## amorphous Ga-Zn oxide (Ga:Zn = 2:1), Ga atom (with a share of the trapped electrons; neighbours O at 1.87, 1.92 and 1.93 Å; nearest metal Ga at 2.52 Å; 1.55 Å from the defect) at an O vacancy (charge 0; the missing O was bonded to 2 Ga and 1 Zn; nearest metals Ga at 1.5 Å, Ga at 1.6 Å, Zn at 2.4 Å, Zn at 3.1 Å and Ga at 3.2 Å)
LAK ΔSCF on r2SCAN geometries results
remark: not checked against measurements; a learned potential made the glass
XPS chemical shift ΔE<sub>b</sub> of the Ga 2p level relative to its mean in the defect-free film: -0.52 eV

## amorphous gallium-zinc oxide (5:1 Ga:Zn), Ga atom (neighbours O at 1.83, 1.84, 1.86 and 1.87 Å; nearest metal Ga at 2.88 Å; 2.1 Å from the defect) at an O vacancy (charge +2; the missing O was bonded to 4 Ga; nearest metals Ga at 2.0 Å, Ga at 2.1 Å, Ga at 2.3 Å, Ga at 2.4 Å and Ga at 3.6 Å)
r2SCAN ΔSCF results
remark: not checked against measurements; a learned potential made the glass; without the cell's charged background, about 0.2 eV higher per unit of positive charge
XPS chemical shift ΔE<sub>b</sub> of the Ga 2p level relative to its mean in the defect-free film: 0.58 eV